First-principles data

Q: What does HSE06 on r2SCAN geometries give for an O atom (bonded to 1 In and 2 Ga; 3.60 Å from the defect) at interstitial H (charge -1; as a hydroxyl; nearest metals Ga at 2.4 Å, Zn at 2.5 Å, Zn at 2.5 Å, Zn at 2.9 Å and Ga at 3.1 Å) in amorphous InGaZnO4 of low density (5.53 g/cm³) (remark: such values missed their lab check; a learned potential made the glass; it may ionize in a larger cell; metals trap two of the electrons, and in HSE06 such forms are almost never as stable as charge +1; includes a lasting rearrangement of the glass)?
A: The quadrupole coupling C_Q of ¹⁷O is 5.27 MHz.